Computed values

CsCrSO6 [P312, #149], magnetic ordering: UUD / GAM / maximum local spin moment: 1.413 μB / ΔE relative to the FM-initialised state: 6.955 meV per Cr atom
Ir2AgPt3Ni2Al8 [Amm2, #38] / r2SCAN / lattice constant a: 5.884 Å / b lattice parameter: 5.874 Å / unit-cell edge length c: 12.72 Å / volumetric mass density: 10.65 g/cc / mean distance to the closest neighbouring atom: 2.542 Å